V_Ga near the SiO₂/GaN(11̄00) interface (4.3 Å into the GaN from interface 2, site bonded to 4 N) was studied in r2SCAN (remark: one site in one model; the same calculation in HSE06 missed its lab check), where its transition level above valence band of GaN (0/-1) equals 0.90 eV, its transition level above valence band of GaN (-1/-2) equals 1.38 eV and its transition level above valence band of GaN (-2/-3) equals 1.91 eV. a V_N–H pair near the Si₃N₄/GaN heterointerface on the polar faces (1.2 Å into amorphous Si₃N₄ from interface 1 (Ga face, (0001), of GaN)) was studied in r2SCAN (remark: one site in one model; the passivant doesn't stay bonded at the defect; the same calculation in HSE06 missed its lab check), where its transition level above valence band of GaN (+2/0) equals 1.50 eV. Within r2SCAN, a Ga vacancy with added 2 H near the interface of Al2SiO5 on GaN(0001) (3.5 Å into the GaN from interface 1, the Ga face, (0001), of GaN against Al2SiO5) (remark: one site in one model; a metastable level in HSE06; the same calculation in HSE06 missed its lab check) is found to have a transition level above valence band of GaN (0/-1) of 0.83 eV.